DFT results

Task: estimate the CAM-B3LYP result for trigonal Sn$_{4}$TiS$_{4}$Se$_{6}$ (space group P3m1, no. 156) (under 1 GPa).
Answer: calculated smallest direct gap 3.643 eV